With PBEsol on HSE06 geometries, we obtain for the Hf$_\text{Al}$-F$_\text{O}$ complex in theta-Al$_2$O$_3$ (charge -1, spin 1/2, on the O site with 3 Al at a mean 1.83 Å and the Al site with 6 O at a mean 1.93 Å, about C1 symmetry, nucleus: Al with 5 O at 1.85 to 2.03 Å, 2.86 Å from the atom with the most spin) an e²qQ/h of ²⁷Al of -4.10 MHz and a Voronoi spin population of the atom of 0.140 electrons. Calculations on the Ti$_\text{Al}$ defect in wurtzite AlN (charge 0, spin 1/2, about Cs symmetry, nucleus: Al with 4 N at 1.88 to 1.90 Å, 3.03 Å from the atom with the most spin, mean of 2 alike) with PBEsol on HSE06 geometries yield an e²qQ/h of ²⁷Al of -1.84 MHz and a Voronoi spin population of the atom of 0.007 electrons.